Simulation summary

Q: What does ωB97M-V/SMD//B3LYP-D4 give for the second intermediate in the aqueous cleavage of the Ge-Ge bond of GeH(OH)2-GeH3 (a cluster model of germanium) by HF2⁻ with NH4⁺ (3 further explicit waters, etchant at 1 mol/L, its parts already together, associative path; at this point: with the bond broken and a new group on the center)?
A: The IAO partial charge of the central Ge is 1.55 e, the q<sub>IAO</sub>(leaving Ge) is -0.35 e and the WBI(Ge–F, new bond) is 0.61.

Q: What does ωB97M-V/SMD//B3LYP-D4 give for the third transition state in the aqueous cleavage of the Ge-Si bond of Ge(OH)2-Si on an edge of a ten-atom cage cut from silicon and capped with H, as on a (100) face, with Si elsewhere (a cluster model of SiGe) by HF (3 further explicit waters, etchant at 1 mol/L, associative path; at this point: 2 H transfers)?
A: The IAO partial charge of the central Ge is 1.39 e and the q<sub>IAO</sub>(leaving Si) is -0.18 e.

Q: What does ωB97M-V/SMD//B3LYP-D4 give for the intermediate in the aqueous cleavage of the Ge-H bond of Ge(GeH3)3-H (a cluster model of germanium) by OH⁻ with N(CH3)4⁺ (3 further explicit waters, etchant at 1 mol/L, its parts already together, direct path with no adduct; at this point: with the bond broken and a new group on the center)?
A: The IAO partial charge of the central Ge is 0.44 e, the q<sub>IAO</sub>(leaving H) is -0.61 e and the WBI(Ge–O, new bond) is 0.75.